SnNi₂Te₂, two-dimensional (2D) nanosheet, double layer, interlayer rotation 180°, Te at the Sn top site | HSE06+D3(BJ) | calculated VBM–CBM gap: 0.00 eV
chalcopyrite ZnSiAs2 in I-42d | PBEsol | calculated VBM–CBM gap: 1.03 eV; vs measured: band gap = 1.7 eV (chalcopyrite, 298 K)
Ti6TeS in Amm2, 1 + 1 superlattice | MS-B86bl | calculated VBM–CBM gap: 0.00 eV
Rb2TiCl5 in P4/mmm | PBEsol+DMFT | calculated VBM–CBM gap: 0.76 eV